Compound, Space group, Case, Method, Remark, Result
GeSiC, P1, -, r2SCAN+SOC, doubtful, electronic DOS in a window of about ±0.4 eV centered on the Fermi energy 0.119 states/eV per atom
Sc2NbSi2, "P4/mbm, tetragonal", -, TM, -, electronic DOS in a window of about ±0.4 eV centered on the Fermi energy 0.814 states/eV per atom
Fe5Al3, "Im-3m, cubic", "neutral iron-on-aluminum antisite, cell size N_atoms = 32", BEEF-vdW, -, electronic DOS in a window of about ±0.4 eV centered on the Fermi energy 1.137 states/eV per atom; electron spin polarization in an energy window around E_F -45.99 %; total spin magnetic moment of the cell 39.98 μ_B; largest on-site spin moment 2.564 μ_B
SrIrZnO5, "C2/c, monoclinic", -, MS1, -, electronic DOS in a window of about ±0.4 eV centered on the Fermi energy 0.388 states/eV per atom; electron spin polarization in an energy window around E_F -2.56 %; largest on-site spin moment 1.183 μ_B
Sr2Zn3Al4Si, "P-4m2, tetragonal", "neutral hydrogen in an interstitial position, cell size N_atoms = 30", r2SCAN+D3(BJ)-ATM, -, electronic DOS in a window of about ±0.4 eV centered on the Fermi energy 0.280 states/eV per atom
Sr2Au4CuSi3, "P-4m2, tetragonal", -, DFT (r2SCAN), -, electronic DOS in a window of about ±0.4 eV centered on the Fermi energy 0.331 states/eV per atom
Eu2Cu3AuGe4, C222, -, DFT (r2SCAN), -, electronic DOS in a window of about ±0.4 eV centered on the Fermi energy 1.336 states/eV per atom; electron spin polarization in an energy window around E_F 78.18 %; largest on-site spin moment 6.414 μ_B
Ti5Tl3, "Cmmm, orthorhombic", -, optB88-vdW, -, electronic DOS in a window of about ±0.4 eV centered on the Fermi energy 1.245 states/eV per atom; electron spin polarization in an energy window around E_F -0.99 %; largest on-site spin moment 0.443 μ_B